a parallel bilayer of GaS in AbbA AbbA stacking (under a vertical pressure of 2 GPa, sites lettered from the bottom, anions in capitals) was studied in optB86b-vdW (remark: not checked against measurements), where its energy (enthalpy) relative to AbbA BccB stacking equals 147.49 meV per unit cell and its interlayer spacing between the facing atomic planes equals 3.440 Å.